Computed values

At the DLPNO-CCSD(T)/CBS//B3LYP-D4 plus ωB97M-V/SMD solvation with no outer waters level, the aqueous equilibrium [TaO(OH)4(H2O)]⁻ + C3H4O4 ⇌ [TaO(C3H2O4)(OH)2(H2O)]⁻ + 2 H2O (ligand, in any protonation state: malonate) (remark: not checked against measurements, and ωB97M-V/SMD's mean absolute error on binding constants is 8.1 log units) shows a log K at 25 °C of 13.1. According to harmonic transition-state theory on rev-vdW-DF2, the reaction SiClOH* → OH* + SiCl* on Si-terminated tetragonal WSi2(112) (remark: this method missed its lab check on barriers; a lower minimum than the products' lies just after the saddle) has a log10 k_b (s⁻¹ per site, unit coverages) at 300 °C of 7.4. According to rev-vdW-DF2, AlFI₃* on Al-terminated Al₃Ti(110) has a shortest F-Al distance (adsorbate F, surface Al) of 1.94 Å, a shortest I-Al distance (adsorbate I, surface Al) of 3.06 Å, an intra-adsorbate Al–F bond length of 1.76 Å and a longest intra-adsorbate Al-I bond length of 2.59 Å. At the PBEsol + Landauer transport level, the bcc W(110) / B20 CoSi(001) junction (listed from the bottom up, matched at 8:3 surface cells, strained by up to 1.9%, each crystal's close-packed rows turned from the last one's by 10°) (remark: the same calculation in r2SCAN missed its lab check on sharp joins of pure metals; an idealized interface; sensitive to the cell, as the crystal has few channels; its magnetic state is unsure) shows a spin-up areal resistance of 42.6 fΩ m² and a specific resistance for spin-down electrons of 42.6 fΩ m². At the B2GP-PLYP-D3(BJ)//ωB97X-D3(BJ) level, the gas-phase dissociative electron attachment e⁻ + NiCp(OH) → NiCp⁻ + OH (remark: not checked against measurements; a ground state's spin is unsure) shows a thermodynamic threshold energy at 0 K of 2.78 eV. According to DFT-r2SCAN, Pca2_1 HfO₂:Mo with 12.5% Mo and 6.25% charge-compensating vacancies, both on the cation sublattice (zero external stress, random alloy modelled by one Hf₂₆Mo₄O₆₄ SQS) (remark: not checked against measurements) has a lattice constant a of 5.300 Å, a lattice constant b of 5.008 Å and a c of 5.071 Å. According to harmonic transition-state theory on optB88-vdW//rev-vdW-DF2, the elementary step CH₂CHC* + * → CHCHC* + H* on Ir(111) (remark: the same calculation in rev-vdW-DF2 missed its lab check on barriers) has a log10 k_fwd (s⁻¹) at 200 °C of 5.6, a log10 k_fwd (s⁻¹) at 300 °C of 7.0, a log10 k_fwd (s⁻¹) at 400 °C of 7.9 and a log10 k_b (s⁻¹ per site, unit coverages) at 300 °C of 7.4. At the r²SCAN molecular dynamics level, the Si PKA in silicon nitride (structure: β-Si₃N₄, coordination: 4 N, cell: 182 atoms, temperature: 0 K, knock-on direction: [-0.23 -0.31 0.54 1], angle from direction to a bonded neighbor: 41°, impact parameter: 0.8 Å to N 3.8 Å ahead) (remark: not checked against measurements; from the kinematics of one head-on collision with a free atom) shows a minimum incident H ion energy to transfer the threshold displacement energy (any surviving defect) of 402 eV, a minimum incident He ion energy to transfer the threshold displacement energy (any surviving defect) of 123 eV, a minimum incident B ion energy to transfer the threshold displacement energy (any surviving defect) of 67.0 eV, a minimum incident F ion energy to transfer the threshold displacement energy (any surviving defect) of 55.9 eV, a minimum incident Ar ion energy to transfer the threshold displacement energy (any surviving defect) of 55.5 eV and a minimum incident As ion energy to transfer the threshold displacement energy (any surviving defect) of 67.8 eV.